Formula & Space group & System & measured & Method & Remark & Result \\
\hline
Zr3O & P6322 & - & - & PBE & - & density of states N(E) averaged over approximately E$_F$ ± 0.4 eV 0.685 states/eV per atom \\
cubic SrF2 & Fm-3m & - & static permittivity = 6.2 (fluorite, 298 K) & PBEsol & - & static dielectric constant κ 7.1 \\
Cs$_3$Sn$_2$PbI$_9$ & P-3m1, trigonal & - & - & LDA & doubtful: it includes the strain energy of another functional's geometry & ΔE$_f$ -1.24 eV atom⁻¹ \\
In$_3$PAs$_2$ & P3m1, trigonal & neutral In vacancy (V$_{\mathrm{In}}$) (next to 1 As and 3 P), 24-atom cell, from the pure elements & - & PBE+D3(BJ) & doubtful: it includes the strain energy of another functional's geometry & E$_f$ 4.00 eV \\
TaWMo & I4mm, tetragonal & Zr at the Ta position (Zr$_{\mathrm{Ta}}$), 1 in 9 & - & PBEsol & - & density of states N(E) averaged over approximately E$_F$ ± 0.4 eV 0.485 states/eV per atom \\
ordered Ge$_{0.5}$Si$_{0.5}$O$_2$ (010) surface & Cmmm, orthorhombic & 9.3 Å film & - & PBE & - & average nearest-neighbour interatomic distance 1.814 Å; film thickness (nucleus to nucleus) 8.504 Å; minimum distance between any two atoms 1.712 Å \\
rhombohedral Al4C3 & R-3m & neutral Cu interstitial, 28-atom cell & - & PW91 & doubtful & total magnetization of the cell 0.000 μ_B; max. atomic spin moment m$_s$ 0.000 μ_B \\
YPt$_5$ & P6/mmm, hexagonal & Sc at the Y position (Sc$_{\mathrm{Y}}$), 1 in 6 & - & PBEsol & - & density of states N(E) averaged over approximately E$_F$ ± 0.4 eV 0.664 states/eV per atom \\
SrZn$_2$N$_2$ (11-20) surface & P-3m1, trigonal & 5.4 Å film & - & LDA & - & conduction band minimum below the vacuum level 3.67 eV \\
FeCoB & Ima2, orthorhombic & - & - & PBE & - & ΔE$_f$ -0.28 eV atom⁻¹ \\
CoB & Cmcm & (010) surface, 14.3 Å film & bulk CoB (Pnma): band gap = 0 eV (a metal, no gap) & PBEsol & - & computed bandgap energy 0.00 eV \\
rutile GeO2 & P42/mnm & (110) surface, 15.7 Å film & - & PBEsol & - & surface energy σ 1.06 J/m2 \\
silver(I) nitrate & R3c, rhombohedral & - & - & HSE06@PBE & - & computed largest energy gap near the Fermi level 3.458 eV; computed energy separation between the highest filled and lowest empty states 3.458 eV \\
MgZnCdO$_3$ & Cm, monoclinic & - & - & PBEsol & - & crystal density 5.251 g cm⁻³; average nearest-neighbour interatomic distance 2.003 Å; unit-cell parameter a 12.29 Å; cell length b 3.360 Å; c-axis length 7.885 Å; conventional unit cell angle β 103.8 ° \\
LaAu2Sn & Fm-3m & - & - & MACE-MPA-0 (machine-learned potential) & - & ΔE$_f$ -0.73 eV atom⁻¹ \\
AlZr & P-6m2 & - & - & r2SCAN & - & unit-cell parameter a 3.062 Å; c-axis length 4.905 Å \\
Co2HfSi2 & I4/mmm & (100) surface, 3.7 Å film & - & PBE & - & density of states N(E) averaged over approximately E$_F$ ± 0.2 eV 0.831 states/eV per atom \\
ordered W$_{0.5}$Mo$_{0.5}$Te$_2$ & - & nanosheet, under +0.8% of biaxial strain in its plane & - & PBE & - & VBM depth below vacuum 4.80 eV \\
MoAlSi & P3212 & - & - & PBE & - & ΔE$_f$ -0.39 eV atom⁻¹ \\
ordered W$_{0.5}$Mo$_{0.5}$Si$_2$ & - & (100)-cut slab, about 8 Å thick ({001} on the underlying tetragonal axes), with As for the outermost Si & - & WC & - & E$_{vac}$ − E$_F$ 4.72 eV \\
Ga$_3$AlP$_3$Sb & P3m1, trigonal & Zn at the Ga position (Zn$_{\mathrm{Ga}}$) (site 1 of 3), 1 in 12 & - & PBEsol & - & unit-cell parameter a 3.923 Å; c-axis length 13.21 Å; doped-site bond distance d$_{avg}$, averaged over the 4 nearest neighbours 2.416 Å; lattice volume change on a per-atom basis -0.861 % \\
lithium gallium sulfide (100) surface & Pna2$_1$, orthorhombic & 13.1 Å film & - & PBE0@PBE & - & conduction band minimum below the vacuum level 2.85 eV \\
Al$_5$GaP$_2$As$_3$Sb & Cm, monoclinic & - & - & r2SCAN & - & avg. distance from Ga to its 4 NNs 2.426 Å; avg. distance from Al to its 4 NNs 2.474 Å \\
AlBN$_2$ (11-20) surface & P3m1, trigonal & 8.6 Å film & - & rVV10 & doubtful: it includes the strain energy of another functional's geometry & surface energy σ 1.15 J/m2 \\
Hf$_2$CN & R-3m, rhombohedral & - & - & PBEsol & - & unit-cell parameter a 3.223 Å; c-axis length 15.79 Å \\
ScGe$_2$SbTe$_5$ & P3m1, trigonal & Sn at the Sb position (Sn$_{\mathrm{Sb}}$), 1 in 4 & - & LDA & - & computed largest energy gap near the Fermi level 0.367 eV; computed energy separation between the highest filled and lowest empty states 0.000 eV \\
ε-cobalt monosilicide (001) surface & - & 4.4 Å film & - & rVV10 & doubtful: it includes the strain energy of another functional's geometry & surface energy σ 1.98 J/m2 \\
Rh$_2$Al$_9$ & P2$_1$/c, monoclinic & - & - & PBEsol & - & density of states N(E) averaged over approximately E$_F$ ± 0.4 eV 0.245 states/eV per atom \\
Ta$_2$NbC$_3$ (10-10) surface & P-3m1, trigonal & 10.9 Å film & - & LDA & doubtful: it includes the strain energy of another functional's geometry & surface energy σ 3.99 J/m2 \\
BeZnCdTe3 & Cc & - & - & PET-OMAD-S (machine-learned potential) & - & G$_H$ 21.79 GPa; Hill-averaged Young's modulus 56.72 GPa; highest Γ-point phonon frequency of the simulation cell 449.3 cm⁻¹; BeZn$_2$Te$_3$–BeCd$_2$Te$_3$ mixing energy (Imm2 endmembers as reference) 3.526 meV atom⁻¹; ν (Hill average) 0.301; longitudinal sound velocity v$_l$ (polycrystalline) 3.670 km s⁻¹ \\
ordered MoSe$_{0.5}$Te$_{1.5}$ & P-3m1, trigonal & neutral Te vacancy (V$_{\mathrm{Te}}$) (site 2 of 3), 36-atom cell & - & HSE06 & - & computed largest energy gap near the Fermi level 0.357 eV; computed energy separation between the highest filled and lowest empty states 0.357 eV \\
R8 germanium & - & substitutional Sn (Sn$_{\mathrm{Ge}}$) (site 1 of 2), 12.5% Sn & - & RPBE & doubtful: the cells may differ in a second way, such as a distortion that only some of them made, so their differences needn't come from the stated change & density of states N(E) averaged over approximately E$_F$ ± 0.4 eV 0.238 states/eV per atom \\